Simulation summary

HSE06 at r2SCAN's lattice run on GaN, Mn(Ga)-P(N) pair, charge +2, C3v symmetry finished: bond length r(P–Mn) in the defect centre = 2.164 Å
HISS run on 4H-SiC (P63mc), As on Si's site next to Cl on C's site, on the hexagonal site of C and the hexagonal site of Si, net spin 0 μB at charge +2 and 1 μB at charge +1, in a metastable form at charge +2 (remark: depends on the cell's size) finished: configuration-coordinate difference ΔQ between the q = +2 and q = +1 equilibrium geometries = 1.48 amu^½ Å, largest single-atom relaxation between charge states +2 and +1 = 0.26 Å
r2SCAN ΔSCF on r2SCAN+rVV10 geometries run on pristine Co(0001), surface Co atom (bonded to 9 Co, and to Cl of the adsorbate; 0.1 Å above the adsorbate-free surface's top heavy atom; one of 4 alike) beside intact adsorbed TaCl5, coverage 1.19 per nm² (remark: its lab check passed, but had no case like this; about the mean of a spin-split line) finished: Co 2p3/2 BE shift from the substrate signal = -0.18 eV, initial-state part of BE(Co 2p3/2) − BE(substrate Co 2p3/2) = -0.16 eV, Co 2p3/2 final-state shift vs. the substrate line = -0.02 eV
r2SCAN+rVV10 run on t-phase HfO₂ (space group P42/nmc) with 6.25 cation% Y and 3.12 cation% W, stress-free, one quasi-random Hf29Y2WO64 cell (remark: not checked against measurements; the tetragonal cell is distorted, and is tetragonal only on average) finished: one third of the trace of the optical dielectric tensor = 4.75
LDA run on TiO₂ in the rutile structure with Ti partially replaced by Ga and V (1 and 1, respectively, in 16 formula units), lowest arrangement found, stress-free, space group Cm, the ideal rutile cell's axes a ≤ b (remark: not checked against measurements) finished: lattice parameter along the a axis = 4.550 Å, unit-cell edge length b = 4.550 Å, lattice parameter c = 2.916 Å, volume per f.u. = 30.18 Å^3, max. cell-angle deviation from 90° = 0.3 °
HSE06 on r2SCAN geometries run on a-Ga-Zn-O (cation ratio Ga:Zn = 1:1), O atom (bonded to 2 Ga and 1 Zn; 2.91 Å from the defect) at an O vacancy holding two H (charge 0; as two H on metals; the missing O was bonded to 1 Ga and 2 Zn; nearest metals Ga at 1.8 Å, Zn at 2.0 Å, Zn at 2.1 Å, Zn at 2.8 Å and Zn at 3.7 Å) (remark: such values missed their lab check; a learned potential made the glass) finished: ¹⁷O quadrupole coupling constant (C_Q) = 4.95 MHz
r2SCAN+rVV10 run on α-cristobalite SiO2(101) with 4.9 single silanols per nm², band of the antisymmetric C-H stretch of CH3 bonded to N (the lower in wavenumber of 2 such; 2 modes per cell) at the reacting site before the step O-Hf(C5H5)(NMe2)(OH)* + H2O → O-Hf(C5H5)(OH)2* + HNMe2 (earlier: HfCp(NMe2)3 binds at O-H and loses NMe2 as HNMe2, then H2O replaces the grafted group's NMe2 with OH, releasing HNMe2), 1.6 nm² cell finished: mean bond length ⟨r⟩ of the stretching bonds = 1.100 Å, bond-parallel Cartesian force constant k∥ between the two bonded atoms = 27.8 eV/Å²
PBEsol run on a single Os adatom at a B step (with a triangular microfacet) of Os(0001) finished: E_step − E_terrace (adatom at the lower step edge) = -0.828 eV